## HCl adsorbed on bare C(100)-(2×1), symmetric-dimer reconstruction, coverage 0.99 per nm², reacted: split into Cl (on C) and H (on C), 1 Cl-H bond opened
r2SCAN+rVV10 results
remark: this method missed its lab check; other products may be lower
E_ads for reactive adsorption from the gas phase (negative if exothermic): -2.95 eV

## SiMe3Cl adsorbed on bare Si(100), with buckled dimers (p(2×2)), coverage 0.85 per nm², reacted: split into SiC3H9 (on Si) and Cl (on Si), 1 Si-Cl bond opened
HSE06-D3//r2SCAN+rVV10 results
remark: the same calculation in r2SCAN+rVV10 missed its lab check; other products may be lower
E_ads for reactive adsorption from the gas phase (negative if exothermic): -2.53 eV

## atomic Cl adsorbed on amorphous SiO2 with 4.1 Si-CH3 per nm², coverage 0.69 per nm², reacted: on 1 Si, CH3 came loose from the slab, and in the surface 1 Si-C bond opened
HSE06-D3//r2SCAN+rVV10 results
remark: not checked against measurements; one small patch, and a learned potential made the glass; other products may be lower
E_ads for reactive adsorption from the gas phase (negative if exothermic): -1.15 eV

## trifluoroacetylacetone (enol) adsorbed on β-Si3N4(0001) with 6.0 NH2 and 6.0 NH per nm², coverage 0.67 per nm², reacted: split into C5H4O2F3 (unbound) and H (on N), 1 O-H bond opened
RPBE-D3//r2SCAN+rVV10 results
remark: not checked against measurements; other products may be lower
E_ads for reactive adsorption from the gas phase (negative if exothermic): -0.97 eV

## tBuOH adsorbed on bare monoclinic HfO2(-111), coverage 0.76 per nm², reacted: split into C4H9O (on Hf) and H (on O), 1 O-H bond opened
rev-vdW-DF2//r2SCAN+rVV10 results
remark: other products may be lower
E_ads for reactive adsorption from the gas phase (negative if exothermic): -1.67 eV

## NH3 adsorbed on chlorinated α-Al2O3(0001), with 5.1 terminal Cl and 5.1 bridging OH per nm², coverage 0.73 per nm², reacted: NH4 (with H from the surface, unbound)
rev-vdW-DF2//r2SCAN+rVV10 results
remark: not checked against measurements; other products may be lower
E_ads for reactive adsorption from the gas phase (negative if exothermic): -1.64 eV

## acetic acid adsorbed on hydroxylated bixbyite Y2O3(111), with 3.1 bridging OH per nm², coverage 0.52 per nm², reacted: split into C2H3O2 (on Y) and H (on O), 1 O-H bond opened
r2SCAN+rVV10 results
remark: not checked against measurements; other products may be lower
E_ads for reactive adsorption from the gas phase (negative if exothermic): -2.75 eV

## MoO2Cl2/H/Si0.5Ge0.5(100)-(2×1) with 1 ML H, i.e. one H per surface dimer atom, coverage 0.82 per nm², reacted: split into MoOHCl2 (with H from the surface, on Ge) and O (on Si), 1 Mo-O bond opened
ωB97M-V//r2SCAN+rVV10 results
remark: not checked against measurements; one random arrangement of the alloy; other products may be lower
E_ads for reactive adsorption from the gas phase (negative if exothermic): -1.57 eV

## AsH3 on p(2×1)-O/Mo(110), 0.5 ML O in threefold hollows, coverage 0.89 per nm², reacted: split into AsH (on Mo) and 2 × H (on Mo), 2 As-H bonds opened
RPBE results
remark: not checked against measurements; other products may be lower
E_ads for reactive adsorption from the gas phase (negative if exothermic): -1.09 eV

## AlHMe2 adsorbed on bare Ir(111), coverage 0.98 per nm², reacted: split into AlCH3 (on Ir), H (on Ir) and CH3 (on Ir), 1 Al-H and 1 Al-C bonds opened
vdW-DF2 results
remark: the same calculation in r2SCAN+rVV10 missed its lab check; counts from the monomer, though the vapour can be largely dimers; other products may be lower
E_ads for reactive adsorption from the gas phase (negative if exothermic): -2.53 eV

## H2S(ads) on clean Co(0001), coverage 1.19 per nm², reacted: split into S (on Co) and 2 × H (on Co), 2 S-H bonds opened
r2SCAN+rVV10 results
remark: this method missed its lab check; other products may be lower
E_ads for reactive adsorption from the gas phase (negative if exothermic): -3.22 eV

## PH3 adsorbed on bare Ru(0001), coverage 0.99 per nm², reacted: split into P (on Ru) and 3 × H (on Ru), 3 P-H bonds opened
r2SCAN+rVV10 results
remark: this method missed its lab check; other products may be lower
E_ads for reactive adsorption from the gas phase (negative if exothermic): -4.32 eV

## ZnMe2 adsorbed on bare wurtzite ZnO(10-10), coverage 0.75 per nm², reacted: split into ZnCH3 (on O) and CH3 (on Zn), 1 Zn-C bond opened
r2SCAN+rVV10 results
remark: not checked against measurements; other products may be lower
E_ads for reactive adsorption from the gas phase (negative if exothermic): -1.46 eV

## AlCl3 adsorbed on bare AlN(10-10), coverage 1.08 per nm², reacted: split into AlCl2 (on Al and N) and Cl (on Al), 1 Al-Cl bond opened
r2SCAN+rVV10 results
remark: not checked against measurements; counts from the monomer, though the vapour can be largely dimers; other products may be lower
E_ads for reactive adsorption from the gas phase (negative if exothermic): -4.37 eV

## H2S adsorption on clean Ia-3 In2O3(111), coverage 0.56 per nm², reacted: split into SH (on In) and H (on O), 1 S-H bond opened
r2SCAN+rVV10 results
remark: not checked against measurements; other products may be lower
E_ads for reactive adsorption from the gas phase (negative if exothermic): -2.35 eV

## HI adsorbed at the bare (100) facet of TiN, coverage 0.86 per nm², reacted: split into I (on Ti) and H (on Ti), 1 I-H bond opened
r2SCAN+rVV10 results
remark: this method missed its lab check; other products may be lower
E_ads for reactive adsorption from the gas phase (negative if exothermic): -1.96 eV